According to r2SCAN+rVV10, Ba6As3O2 (space group I4/mmm) has an E_f of -1.85 eV atom⁻¹.
According to r²SCAN, Mg2Ag2Zn3 (space group C2/m) has a ρ × λ (worst axis) of 13.6 ×10⁻¹⁶ Ω m².
According to r²SCAN, Y6CoGa2 (space group P-62m) has a d_NN(Y–Co) of 2.78 Å and a d_NN(Y–Ga) of 3.17 Å.
According to r²SCAN, Ag3Au2Ga (space group Pmm2) has a bare intraband plasma frequency ħω_p of 6.64 eV, a lowest of the three principal unscreened plasma energies of 6.00 eV, a plasmonic quality factor −ε_1/ε_2 at 633 nm of 1.4, a solar-weighted absorptance of an optically thick sample of 24 %, a daylight transmittance of a 10 nm film of 34 % and a bandwidth of hyperbolic dispersion of 0.00 eV.
According to r²SCAN, LiGeS2 (space group P-1) has a ⟨V_Bader⟩(Li) of 4.1 Å³, a ⟨V_Bader⟩(Ge) of 14.4 Å³ and a ⟨V_Bader⟩(S) of 32.9 Å³.
At the r²SCAN level, TiNbMo6 (space group Amm2) shows an absolute value of the nuclear quadrupole coupling constant of niobium of 5.25 MHz and a highest pure quadrupole resonance frequency of niobium of 0.864 MHz.
According to r²SCAN, YAgZn2 (space group Cmcm) has a K_0 of 83 GPa.
According to r²SCAN, La2MgTiO6 (space group R-3) has an average QTAIM charge of La of 2.14 e, an average QTAIM charge of Mg of 1.75 e, an average QTAIM charge of Ti of 2.32 e and an average QTAIM charge of O of -1.39 e.